DFT results

PET-OMat-S (machine-learned potential) gives layered hexagonal MgMoN2 a directionally averaged lattice thermal conductivity κL at room temperature of 51.11 W/m-K, a lattice thermal conductivity perpendicular to the c axis at room temperature of 63.28 W/m-K, a c-axis lattice thermal conductivity at room temperature of 26.79 W/m-K and an average κL at room temperature (isotopically pure) of 61.24 W/m-K.
HSE06 hybrid DFT predicts that AgZn2GaSe4 [I-42m] (under uniaxial strain of +2.4% in the [110] direction, other dimensions fixed) has a calculated band gap of 1.68 eV.